- L12 AuCu$_3$ in No. 221, Pt-on-Au substitution, sublattice concentration 1/8: HSE (remark: doubtful) substitution energy -0.68 eV
- La$_2$YLuO$_6$ in No. 14, Ba-on-La substitution, sublattice concentration 1/8: r²SCAN substitution energy 4.08 eV
- CoAg in R-3m, Ru substituting for Co, 1 in 16: BEEF-vdW (remark: doubtful: it includes the strain energy of another functional's geometry) substitution energy 0.15 eV
- ZrPd$_6$Ga in No. 123, In-on-Pd substitution (next to 2 Ga, 8 Pd and 2 Zr), sublattice concentration 1/24: PET-MAD-S 1.6 (machine-learned potential) substitution energy 0.26 eV
- MoSCl3 in P-1, P substituting for S, 1 in 8: LDA (remark: doubtful: it includes the strain energy of another functional's geometry) substitution energy 0.59 eV
- Pd$_3$In in No. 221, Sc-on-Pd substitution, sublattice concentration 1/24: HSE substitution energy -2.55 eV
- WMo$_5$N$_6$ in No. 155, Zr-on-Mo substitution (site 1 of 3), sublattice concentration 1/20: PET-MAD-S 1.6 (machine-learned potential) substitution energy -2.76 eV
- BaOsF$_6$ in No. 166, Y-on-Ba substitution, sublattice concentration 1/4: GGA-PBEsol substitution energy 0.68 eV
- orthorhombic MgGeN2 in Pna21, Si substituting for N (site 2 of 2), 1 in 16: rMS-RPBEl substitution energy 4.59 eV
- BaCuSn in No. 187, Ni-on-Cu substitution, sublattice concentration 1/8: HSE substitution energy 0.43 eV
- delafossite PdCoO2 in R-3m, B substituting for Co, 1 in 7: r²SCAN substitution energy -0.45 eV
- Ir$_3$PtGe$_4$ in No. 6, Sb-on-Ge substitution (next to 4 Ir and 2 Pt), sublattice concentration 1/16: BEEF-vdW (remark: doubtful: it includes the strain energy of another functional's geometry) substitution energy 0.28 eV
- MgSc3S in Pm-3m, Mn substituting for Mg, 1 in 8: SOGGA (remark: doubtful: it includes the strain energy of another functional's geometry) substitution energy 1.59 eV
- ordered In$_{0.5}$Ga$_{0.5}$As in No. 121, Sn-on-In substitution (site 1 of 2), sublattice concentration 1/8: HSE (remark: doubtful: it includes the strain energy of another functional's geometry) substitution energy 1.30 eV
- Ru2PtAl3 in Cmmm, Ni substituting for Al (14-fold site), 1 in 12: MACE-MPA-0 (machine-learned potential) substitution energy 2.21 eV
- V$_6$RuCo in No. 200, Cu-on-Co substitution, sublattice concentration 1/4: HSE substitution energy 0.33 eV
- YZrZn$_2$ in No. 225, Sc-on-Y substitution, sublattice concentration 1/8: r²SCAN substitution energy -0.18 eV
- Ge$_6$C in No. 12, Sb-on-Ge substitution (site 5 of 6), sublattice concentration 1/24: r²SCAN substitution energy 0.88 eV
- HfPd2Cu in Pmmn, Nb substituting for Hf, 1 in 8: HSE substitution energy 1.42 eV
- Cd$_2$HgSeTe$_2$ in No. 156, Sb-on-Se substitution (site 1 of 2), sublattice concentration 1/6: HSE (remark: doubtful: it includes the strain energy of another functional's geometry) substitution energy 2.36 eV
- Mn$_3$SnGe$_2$ in No. 191, Pb-on-Sn substitution, sublattice concentration 1/6: r²SCAN substitution energy 0.56 eV
- AgCuHgSiSe$_4$ in No. 82, Bi-on-Hg substitution, sublattice concentration 1/4: BEEF-vdW (remark: doubtful: it includes the strain energy of another functional's geometry) substitution energy 0.20 eV
- ordered CdSe$_{0.625}$Te$_{0.375}$ in No. 6, Cl-on-Se substitution (site 1 of 5), sublattice concentration 1/10: N12 (remark: doubtful: it includes the strain energy of another functional's geometry) substitution energy 0.47 eV
- Sc$_5$Ru$_4$Ga in No. 123, Zn-on-Ga substitution, sublattice concentration 1/4: GGA-PBEsol (remark: doubtful) substitution energy 0.50 eV
- natisite-type Na$_2$TiGeO$_5$, In-on-Ge substitution, sublattice concentration 1/4: r2SCAN+D3(BJ)-ATM substitution energy 3.71 eV
- HfSnTe4 in P3m1, Bi substituting for Te (site 3 of 4), 1 in 16: LDA substitution energy 1.47 eV
- Zr2VMnGe2 in P-4m2, Fe substituting for Mn, 1 in 4: r2SCAN+rVV10 (remark: doubtful: it includes the strain energy of another functional's geometry) substitution energy 0.59 eV
- barium disilicide in No. 191, Pd-on-Si substitution, sublattice concentration 1/24: GGA-PBEsol (remark: doubtful) substitution energy -1.72 eV
- Ag$_3$PSe$_4$ in No. 31, Cr-on-Ag substitution (site 2 of 2), sublattice concentration 1/12: GGA-PBEsol substitution energy 0.74 eV
- ScTaGa in P4/nmm, Sn substituting for Ga, 1 in 8: r²SCAN substitution energy 0.07 eV
- L10 VIr in No. 123, As-on-Ir substitution, sublattice concentration 1/16: r2SCAN+SOC substitution energy 0.48 eV
- cubic double perovskite strontium aluminum tantalate, In-on-Sr substitution, sublattice concentration 1/8: GGA-PBEsol substitution energy 5.87 eV